DFT results

r2SCAN run on MgRhNiIn (F-43m), (110) facet, 8.8 Å slab finished: computed band gap E_g = 0.00 eV
HSE06 run on ScHfBi (P4/nmm) finished: computed band gap E_g = 0.00 eV
HSE06 run on Cs4AsI (C2/m) finished: computed band gap E_g = 0.30 eV
HSE06 run on ScPd2Sn, (10-10)-oriented film, roughly 12 angstroms thick, using the ordered phase's crystallographic axes finished: computed band gap E_g = 0.00 eV
LDA run on Ti2WNi (P4/mmm), (110) facet, 6.6 Å slab finished: computed band gap E_g = 0.00 eV
HSE06+D3(BJ) run on AgSb2F12 (P-1), two-dimensional crystal, 1 ML finished: computed band gap E_g = 0.00 eV
HISS run on Sc3Rh4Zn (R-3m), (10-10) surface, 3.8 Å film finished: computed band gap E_g = 0.00 eV
r2SCAN run on TiS2 (P4_2/mnm) finished: computed band gap E_g = 0.00 eV [measured: TiS2 (C6 (CdI2 type), P-3m1): optical gap = 0.7 eV (298 K, near-stoichiometric, slightly Ti-rich)]
HSE06 run on Sr2PtZn (P2_1/m), (100) facet, 5.8 Å slab finished: computed band gap E_g = 0.00 eV
PBEsol run on In3Al2P2As3 (Imm2), (100) surface, 6.2 Å film finished: computed band gap E_g = 0.25 eV
mBJ run on LiLaO2 (P4/nmm) finished: computed band gap E_g = 2.93 eV
HSE03 run on Ge3Te4 (C2/m) finished: computed band gap E_g = 0.00 eV